Computed values

an isolated pair of neutral Sc and Br atoms (lowest electronic state found, classical scattering by the repulsive part of the potential, by centre-of-mass energy) was studied in scalar-relativistic Hartree-Fock (remark: not checked against measurements), where its σ_m at 100 eV equals 4.26 Å², its σ_m at 300 eV equals 2.49 Å², its σ_m at 1000 eV equals 1.20 Å² and its σ_m at 3000 eV equals 0.588 Å².
Within scalar-relativistic LDA, a pair of neutral Y and In atoms in vacuum (lowest electronic state found, classical scattering by the repulsive part of the potential, by centre-of-mass energy) (remark: not checked against measurements) is found to have a σ_m at 100 eV of 5.20 Å², a σ_m at 300 eV of 3.23 Å², a σ_m at 1000 eV of 1.82 Å² and a σ_m at 3000 eV of 0.965 Å².
Within scalar-relativistic r²SCAN, a pair of neutral He and Ni atoms in vacuum (lowest electronic state found, classical scattering by the repulsive part of the potential, by centre-of-mass energy) (remark: not checked against measurements) is found to have a σ_m at 100 eV of 1.11 Å², a σ_m at 300 eV of 0.546 Å², a σ_m at 1000 eV of 0.222 Å² and a σ_m at 3000 eV of 0.0792 Å².
a pair of neutral P and Ar atoms in vacuum (lowest electronic state found, classical scattering by the repulsive part of the potential, by centre-of-mass energy) was studied in scalar-relativistic PBE0 (remark: not checked against measurements), where its σ_m at 100 eV equals 3.37 Å², its σ_m at 300 eV equals 1.86 Å², its σ_m at 1000 eV equals 0.796 Å² and its σ_m at 3000 eV equals 0.340 Å².
a pair of neutral Ag and Pt atoms in vacuum (lowest electronic state found, classical scattering by the repulsive part of the potential, by centre-of-mass energy) was studied in scalar-relativistic MP2 (remark: not checked against measurements), where its σ_m at 100 eV equals 5.42 Å² and its σ_m at 300 eV equals 3.57 Å².
a pair of neutral Mn and Hg atoms in vacuum (lowest electronic state found, classical scattering by the repulsive part of the potential, by centre-of-mass energy) was studied in scalar-relativistic LDA (remark: not checked against measurements), where its σ_m at 100 eV equals 4.59 Å², its σ_m at 300 eV equals 2.85 Å², its σ_m at 1000 eV equals 1.61 Å² and its σ_m at 3000 eV equals 0.887 Å².
a pair of neutral K and Sb atoms in vacuum (lowest electronic state found, classical scattering by the repulsive part of the potential, by centre-of-mass energy) was studied in scalar-relativistic MP2 (remark: not checked against measurements), where its σ_m at 100 eV equals 4.79 Å², its σ_m at 300 eV equals 2.82 Å², its σ_m at 1000 eV equals 1.43 Å² and its σ_m at 3000 eV equals 0.701 Å².
Within scalar-relativistic ωB97M-V, a pair of neutral Sc and Sn atoms in vacuum (lowest electronic state found, classical scattering by the repulsive part of the potential, by centre-of-mass energy) (remark: not checked against measurements) is found to have a σ_m at 100 eV of 4.66 Å², a σ_m at 300 eV of 2.76 Å², a σ_m at 1000 eV of 1.43 Å² and a σ_m at 3000 eV of 0.722 Å².
an isolated pair of neutral F atoms (lowest electronic state found, classical scattering by the repulsive part of the potential, by centre-of-mass energy) was studied in scalar-relativistic PBE0 (remark: not checked against measurements), where its σ_m at 100 eV equals 1.41 Å², its σ_m at 300 eV equals 0.802 Å², its σ_m at 1000 eV equals 0.353 Å² and its σ_m at 3000 eV equals 0.128 Å².
an isolated pair of neutral Be and Ir atoms (lowest electronic state found, classical scattering by the repulsive part of the potential, by centre-of-mass energy) was studied in scalar-relativistic ωB97M-V (remark: not checked against measurements), where its σ_m at 100 eV equals 2.35 Å², its σ_m at 300 eV equals 1.34 Å², its σ_m at 1000 eV equals 0.636 Å² and its σ_m at 3000 eV equals 0.282 Å².
Within scalar-relativistic PBE0, a pair of neutral Si and Y atoms in vacuum (lowest electronic state found, classical scattering by the repulsive part of the potential, by centre-of-mass energy) (remark: not checked against measurements) is found to have a σ_m at 100 eV of 3.93 Å², a σ_m at 300 eV of 2.27 Å², a σ_m at 1000 eV of 1.07 Å² and a σ_m at 3000 eV of 0.505 Å².
Within scalar-relativistic MP2, an isolated pair of neutral K and I atoms (lowest electronic state found, classical scattering by the repulsive part of the potential, by centre-of-mass energy) (remark: not checked against measurements) is found to have a σ_m at 100 eV of 5.11 Å², a σ_m at 300 eV of 2.97 Å², a σ_m at 1000 eV of 1.46 Å² and a σ_m at 3000 eV of 0.714 Å².
Within scalar-relativistic MP2, a pair of neutral Kr and Mo atoms in vacuum (lowest electronic state found, classical scattering by the repulsive part of the potential, by centre-of-mass energy) (remark: not checked against measurements; less sure, as one determinant describes the pair poorly) is found to have a σ_m at 100 eV of 4.88 Å², a σ_m at 300 eV of 3.04 Å², a σ_m at 1000 eV of 1.61 Å² and a σ_m at 3000 eV of 0.842 Å².
a pair of neutral F and As atoms in vacuum (lowest electronic state found, classical scattering by the repulsive part of the potential, by centre-of-mass energy) was studied in scalar-relativistic LDA (remark: not checked against measurements), where its σ_m at 100 eV equals 2.52 Å², its σ_m at 300 eV equals 1.54 Å², its σ_m at 1000 eV equals 0.729 Å² and its σ_m at 3000 eV equals 0.330 Å².
Within scalar-relativistic Hartree-Fock, a pair of neutral S and Sn atoms in vacuum (lowest electronic state found, classical scattering by the repulsive part of the potential, by centre-of-mass energy) (remark: not checked against measurements) is found to have a σ_m at 100 eV of 4.22 Å², a σ_m at 300 eV of 2.51 Å², a σ_m at 1000 eV of 1.32 Å² and a σ_m at 3000 eV of 0.633 Å².
Within scalar-relativistic PBE0, a pair of neutral Sc and Ta atoms in vacuum (lowest electronic state found, classical scattering by the repulsive part of the potential, by centre-of-mass energy) (remark: not checked against measurements) is found to have a σ_m at 100 eV of 4.10 Å², a σ_m at 300 eV of 2.61 Å², a σ_m at 1000 eV of 1.46 Å² and a σ_m at 3000 eV of 0.770 Å².